Calculated properties

At the HSEsol level, LiZnAsSe4 [No. 82] shows a calculated band-gap energy of 2.05 eV.
At the r2SCAN meta-GGA level, Mn2Zn2C [No. 164] shows a density ρ of 6.99 g/cm3, a decomposition energy ΔEd (compound minus competing phases) of 14 meV atom⁻¹, a crystal binding energy relative to isolated atoms of 3.49 eV/atom and a N(EF) of 0.27 per eV per atom.
At the r2SCAN+U level, Ti2RuO6 [No. 136] shows a volume of 10.6 A^3/atom.
According to r2SCAN meta-GGA, ZrTi2O2 [No. 65] has a density ρ of 5.94 g/cm3, a decomposition energy ΔEd (compound minus competing phases) of 35 meV atom⁻¹, a crystal binding energy relative to isolated atoms of 6.47 eV/atom and a N(EF) of 0.33 per eV per atom.
At the DFT (PBEsol) level, Ca3Sn [No. 221] shows a volume of 30.2 A^3/atom.
According to r2SCAN+rVV10, IrO(AsO4) [No. 19] has a calculated band-gap energy of 0.25 eV.
According to r2SCAN meta-GGA, Ti4Cu9Zn3 [No. 221] has a shear elastic modulus of 56 GPa and a Young's modulus E of 149 GPa.
In experiments on Mg3N2 (cubic, Ia-3), the formation enthalpy is -461.5 kJ/mol, or -0.9566 eV/atom (298 K). According to r2SCAN meta-GGA, Mg3N2 [R-3c] has a formation energy from the elements of -0.87 eV/atom.
At the r2SCAN+U level, NaCuO2 [No. 166] shows a bulk modulus B of 127 GPa.
According to r2SCAN meta-GGA, Ba2Sm2MnFe3O11 [P1] has a volume of 12.6 A^3/atom.
According to r2SCAN meta-GGA, KCN [No. 123] has a volume of 25.2 A^3/atom.
At the r2SCAN meta-GGA level, ReCoCu2AuGe [No. 139] shows a total magnetic moment per atom of 0.00 μB per atom.
According to HSE06 hybrid DFT, Cs3NaGe4 [No. 62] has a calculated band-gap energy of 1.72 eV.
At the r2SCAN meta-GGA level, the (10-10) BaCO3 surface [No. 189] shows an E_vac − E_VBM of 4.53 eV.
According to r2SCAN+rVV10, BiMoO3 [No. 14] has a total magnetic moment per atom of 0.00 μB per atom.
At the r2SCAN+D4 level, the (01-11) Ti2V surface [No. 164] shows a surface energy σ of 2.10 J m⁻².
As measured, Pt0.5Ni0.5 (alloy, Fm-3m) has a formation enthalpy of -9.264 kJ/mol (298 K, solid solution, from solid Pt and Ni). At the OFR2 level, L10 NiPt shows a formation energy from the elements of -0.10 eV/atom.
At the r2SCAN+U level, GaTi3O6 [No. 33] shows a formation energy from the elements of -2.91 eV/atom.
At the r2SCAN meta-GGA level, NbV3Mn6 [No. 123] shows a volume of 14.2 A^3/atom.
At the r2SCAN+rVV10 level, LaGaTe3 [No. 2] shows a volume of 35.0 A^3/atom.
In the lab, Fe3Co2 (Im-3m) shows a saturation magnetisation of 2.45 T (film, electrodeposited with 3 g/L reducer additive, unannealed, under 0.8% boron, VSM). According to r2SCAN meta-GGA, Fe3Co2 [No. 166] has a maximum atomic magnetic moment μ_max of 3.05 μB, a μ_0M_s of 2.44 T, an absolute value of the spin polarization at EF of 48 % and an energy of the lowest non-ferromagnetic order relative to the ferromagnetic state of 163 meV per magnetic atom.
According to r2SCAN+U, Cs6Fe9O16 [No. 155] has a shear elastic modulus of 30 GPa and a Young's modulus E of 78 GPa.
At the r2SCAN meta-GGA level, InSi [No. 2] shows a total magnetic moment per atom of 0.00 μB per atom.
According to r2SCAN+U, ZnFeIn2Ga2O7N [No. 8] has a maximum atomic magnetic moment μ_max of 3.97 μB, a μ_0M_s of 0.00 T and an energy of the lowest non-ferromagnetic order relative to the ferromagnetic state of -10 meV per magnetic atom.
At the r2SCAN meta-GGA level, SrCo2NbN3 [No. 36] shows a maximum atomic magnetic moment μ_max of 1.63 μB, a μ_0M_s of 0.00 T and an energy of the lowest non-ferromagnetic order relative to the ferromagnetic state of -20 meV per magnetic atom.
According to r2SCAN meta-GGA, the (1 0 0) Mn9Cu3Ga4 surface [No. 123] has a surface energy σ of 1.61 J m⁻².
According to r2SCAN meta-GGA, Mg2PdPt [No. 4] has a formation energy from the elements of -0.70 eV/atom.
According to r2SCAN meta-GGA, the (111) surface of W5Si3 [I4/mcm] has a work function of 4.55 eV.
At the r2SCAN meta-GGA level, BaMg2Te3 [No. 12] shows a formation energy from the elements of -1.32 eV/atom.
According to r2SCAN meta-GGA, MgTaN2 [No. 40] has a density ρ of 9.49 g/cm3, a decomposition energy ΔEd (compound minus competing phases) of 2 meV atom⁻¹, a crystal binding energy relative to isolated atoms of 6.17 eV/atom and a N(EF) of 0.02 per eV per atom.
At the r2SCAN+rVV10 level, CrBi3As [No. 143] shows a formation energy from the elements of -0.06 eV/atom.
According to r2SCAN+rVV10, Sc2SiTe5 [P1] has a density ρ of 5.07 g/cm3, a decomposition energy ΔEd (compound minus competing phases) of 30 meV atom⁻¹, a crystal binding energy relative to isolated atoms of 4.14 eV/atom and a N(EF) of 0.07 per eV per atom.